Computed values

Calculations on orthorhombic CoPt₂Cu₄ [Immm, #71] with r2SCAN+rVV10 (remark: doubtful: it includes the strain energy of another functional's geometry) yield an energy of formation of -0.06 eV/atom.
Calculations on tetragonal Zr₆AuAg [I4/mmm, #139] with r2SCAN yield an energy of formation of -0.20 eV/atom.
Calculations on hexagonal TaRh₃ [P6₃/mmc, #194] with PBEsol yield an energy of formation of -0.60 eV/atom.
With SevenNet-l3i5+D3(BJ) (machine-learned potential), we obtain for trigonal CuRhF₆ [P-31c, #163] an energy of formation of -1.49 eV/atom.
Calculations on orthorhombic PbSbO₂Cl [Cmcm, #63] with PBEsol yield an energy of formation of -1.38 eV/atom.
Calculations on Pt2AgS3 [P-3m1] with PBEsol yield an energy of formation of -0.36 eV/atom.
Calculations on trigonal Mg₂B [P-3m1, #164] with PBEsol yield an energy of formation of -0.05 eV/atom.
Calculations on IrAg2Zn8 [Immm] with PET-MAD-S 1.6 (machine-learned potential) yield an energy of formation of -0.11 eV/atom.
Calculations on cubic FeCoGaSi [F-43m, #216] with HSE06 (remark: doubtful: it includes the strain energy of another functional's geometry) yield an energy of formation of 0.05 eV/atom.
Calculations on monoclinic RbAuSeS₂ [C2/c, #15] with r2SCAN+D4 yield an energy of formation of -0.57 eV/atom.
With PET-OMAD-S (machine-learned potential), we obtain for hexagonal MgGa [P-6m2, #187] an energy of formation of -0.09 eV/atom. Experimentally, MgGa (I41/a) has a formation enthalpy of -26 kJ/mol (referred to solid Mg and solid Ga).
With HSE06, we obtain for tetragonal Au₄Cu₃ [I4/mmm, #139] (remark: doubtful: it includes the strain energy of another functional's geometry) an energy of formation of -0.04 eV/atom.